First-principles data

Q: What does PBEsol on HSE06 geometries give for a Si dangling bond (backed by two Ge and one Si) with added F (charge 0; at the Si0.75Ge0.25/SiO2 interface at the channel's lower face; nearest its centre are F at 0.8 Å, Si at 0.8 Å and Ge at 2.7 Å) in a stack of HfO2 with an interfacial layer of SiO2 on Si0.75Ge0.25(001) strained to match silicon (remark: atoms' shifts narrowly missed their lab check; one small model of the interface; the alloy is an ordered stand-in)?
A: The change in initial-state Si 2p binding energy caused by the defect at one atom 0.8 Å from its centre is 0.86 eV, the mean defect-induced chemical shift of the germanium 2p binding energy (initial state, 2 atoms at 2.7 Å from the defect centre) is 0.01 eV, the change in initial-state Si 2p binding energy caused by the defect at one atom 2.9 Å from its centre is 0.02 eV, the mean defect-induced chemical shift of the oxygen 1s binding energy (initial state, 2 atoms at 3.2 Å from the defect centre) is -0.15 eV, the change in initial-state Si 2p binding energy caused by the defect at one atom 3.3 Å from its centre is -0.01 eV and the mean defect-induced chemical shift of the oxygen 1s binding energy (initial state, 2 atoms at 3.3 Å from the defect centre) is -0.01 eV.